Formula	Space group	Case	Method	Result
K2CuO2	-	(110) slab, around 11 Å in thickness, indices relative to the ordered structure's axes, outermost Cu exchanged for Co	DFT (PBEsol)	avg. NN distance rNN 2.099 Å; vertical distance between the top and bottom atoms 8.216 Å; nearest-neighbour distance from a substitution site to the rest of the slab 1.707 Å
ZrNi2Cu(1 0 0) slab	I4/mmm	3.8 Å thick layer	DFT (r2SCAN)	avg. NN distance rNN 2.449 Å; slab thickness between the outermost nuclei 2.225 Å; shortest interatomic distance d_min 2.393 Å
Ta3Mo(1 0 0) slab	I4/mmm	6.9 Å thick layer	DFT (r2SCAN)	avg. NN distance rNN 2.764 Å; slab thickness between the outermost nuclei 4.654 Å; shortest interatomic distance d_min 2.734 Å
Pd7In	-	(100) film, about 8 Å thick, with Mg for the outermost In	DFT (PBEsol)	avg. NN distance rNN 2.710 Å; vertical distance between the top and bottom atoms 6.025 Å; nearest-neighbour distance from a substitution site to the rest of the slab 2.713 Å